DFT results

| compound | symmetry | method | lowest optical phonon at the zone centre (negative if imaginary) [cm⁻¹] |
|---|---|---|---|
| NiPtAl12 | P-1 | GGA-PBEsol | 39.90 |
| Fe2CoPt2Ni | P4mm | GGA-PBEsol | 68.33 |
| K2ZrTaO6 | Fm-3m | SevenNet-l3i5 (machine-learned potential) | 118.7 |
| Hf3TiPd12 | P-3m1 | SevenNet-0 (machine-learned potential) | 33.02 |